Q: What does DFT (PBEsol) give for the (010) surface of Si4C3Ge [Cm] (6.4 Å film)?
A: The valence band maximum below the vacuum level is 4.92 eV.

Task: estimate the PBE0@PBE result for the (100) surface of GeSiO4 [Pmn21] (5.6 Å film).
Answer: valence band maximum below the vacuum level 9.80 eV

Task: estimate the r2SCAN meta-GGA result for the In2PAs (11-20) surface [R3m] (6.4 Å thick film).
Answer: valence band maximum below the vacuum level 5.28 eV

Q: What does revPBE give for a (11-20) film of MgZn4S5 (~8 Å thick, indexed on the ordered crystal's axes, outermost S replaced by Se)?
A: The valence band maximum below the vacuum level is 5.94 eV.

Q: What does r2SCAN meta-GGA give for the (110) surface of zinc-blende AlP [F-43m] (7.8 Å film)?
A: The valence band maximum below the vacuum level is 6.05 eV.

Q: What does PBE0@PBE give for a sheet of InGaSe2 [R3m] (2 layers) (remark: doubtful)?
A: The valence band maximum below the vacuum level is 6.10 eV.

Q: What does DFT (PBE) give for the half-Heusler TiCoSb (110) surface (6.2 Å thick film)?
A: The valence band maximum below the vacuum level is 4.22 eV.

Task: estimate the DFT (PBE) result for the Cs2ClBr (10-10) surface [R-3m] (5.9 Å thick film).
Answer: valence band maximum below the vacuum level 5.36 eV

Q: What does DFT-LDA give for the PbSnSSe (11-20) surface [R3m] (8.4 Å thick film)?
A: The valence band maximum below the vacuum level is 4.74 eV.

Task: estimate the DFT (PBEsol) result for the GaBAsSb (11-20) surface [R3m] (3.8 Å thick film).
Answer: valence band maximum below the vacuum level 5.15 eV

Q: What does HSE06@PBE give for zinc replacing mercury (ZnHg) (site 2 of 2) in a sheet of Hg6Si2O7 (x_Zn = 16.7%)?
A: The valence band maximum below the vacuum level is 6.32 eV.

Q: What does HSE06@PBE give for a neutral selenium-on-tellurium antisite defect (SeTe) (site 5 of 5) in a sheet of Bi3Sb3Se4Te5 (30-site supercell) (remark: doubtful)?
A: The valence band maximum below the vacuum level is 5.42 eV.

Task: estimate the RPBE result for the SiO2 (100) surface [Pna2_1] (5.1 Å thick film).
Answer: valence band maximum below the vacuum level 8.26 eV
As measured, SiO2 (amorphous) has an ionisation energy of 9.4 eV.

Q: What does PBE+D3(BJ) give for a sheet of tetradymite-type Sb2SeTe2 (2-layer stack)?
A: The valence band maximum below the vacuum level is 4.71 eV.

Task: estimate the HSE06@PBE result for the C (10-11) surface [R-3] (hydrogen-terminated film, 13.4 Å thick).
Answer: valence band maximum below the vacuum level 4.49 eV

Q: What does DFT (PBE) give for the B2NP (11-20) surface [R3m] (5.8 Å thick film)?
A: The valence band maximum below the vacuum level is 5.37 eV.

Q: What does r2SCAN+D3(BJ) give for a sheet of WSeS [C2/m] (4-layer stack)?
A: The valence band maximum below the vacuum level is 5.12 eV.

Task: estimate the r2SCAN meta-GGA result for a sheet of BN [P-6m2] (4-layer stack) (remark: doubtful).
Answer: valence band maximum below the vacuum level 6.11 eV

Task: estimate the BLYP+D3(BJ) result for the (110) surface of zinc-blende ZnSe [F-43m] (10.0 Å film).
Answer: valence band maximum below the vacuum level 5.50 eV
Measurements on the (110) surface of ZnSe (F-43m) find an ionisation energy of 6.82 eV ((110) face, photothreshold).

Q: What does DFT (PBEsol) give for the GaInO3 (0001) surface [R-3] (14.1 Å thick film)?
A: The valence band maximum below the vacuum level is 6.21 eV.

Q: What does HSE06 hybrid DFT give for a sheet of GeC?
A: The valence band maximum below the vacuum level is 5.27 eV.

Task: estimate the HSE06@PBE result for a sheet of GeAs2-type SiP2 (2-layer stack).
Answer: valence band maximum below the vacuum level 5.92 eV

Q: What does DFT (PBEsol) give for the Ga5P2As2Sb (010) surface [Cm] (8.0 Å thick film)?
A: The valence band maximum below the vacuum level is 5.00 eV.

Task: estimate the r2SCAN+rVV10 result for a sheet of GeBi2Se2Te2 [R3m] (1 layer) (remark: doubtful).
Answer: valence band maximum below the vacuum level 4.56 eV

Q: What does HSE06@PBE give for the (100) surface of Ga2AlSbAs2 [I-4m2] (8.2 Å film)?
A: The valence band maximum below the vacuum level is 5.09 eV.

Task: estimate the DFT (PBE) result for the CuPt-ordered GaAlAs2 (11-20) surface (8.0 Å thick film).
Answer: valence band maximum below the vacuum level 5.16 eV

Q: What does DFT (PBEsol) give for the (010) surface of Li2PdO2 [Immm] (7.6 Å film)?
A: The valence band maximum below the vacuum level is 4.17 eV.

Q: What does r2SCAN meta-GGA give for the Ga2AlPAs2 (010) surface [Cm] (4.0 Å thick film)?
A: The valence band maximum below the vacuum level is 5.74 eV.

Q: What does DFT (PBE) give for the (0001) surface of β-Ge3N4 [P63/m] (7.7 Å film)?
A: The valence band maximum below the vacuum level is 5.97 eV.

Q: What does HSE06@PBE give for the InAlPSb (11-20) surface [R3m] (8.6 Å thick film)?
A: The valence band maximum below the vacuum level is 5.39 eV.

Q: What does HSE06@PBE give for the HfZrO4 (100) surface [I-4m2] (4.0 Å thick film)?
A: The valence band maximum below the vacuum level is 8.56 eV.

Q: What does PBE+D3(BJ) give for a sheet of SnPt2S6 [P-31m] (layer number N = 1)?
A: The valence band maximum below the vacuum level is 6.41 eV.